Calculated properties

[HISS] interstitial H atom in the vicinity of the a-HfO2/a-SiO2 interface, 2.1 Å into the amorphous SiO2 from interface 1, bonded to 1 O at charge +1, bonded to 1 Hf + 1 Si at charge -1 (remark: one site in one model; not converged with the cell's size; its depth differs with its charge; the same calculation in HSE06 missed its lab check): transition level above valence band of amorphous HfO2 (+1/-1) = 4.43 eV
[TASK] missing O atom near the interface of amorphous HfO2 with amorphous Al2O3, 5.1 Å into the amorphous Al2O3 from interface 2, at a site bonded to 3 Al (remark: one site in one model; not converged with the cell's size; a lower structure may be missing; the same calculation in HSE06 missed its lab check): transition level above valence band of amorphous HfO2 (+2/0) = 3.04 eV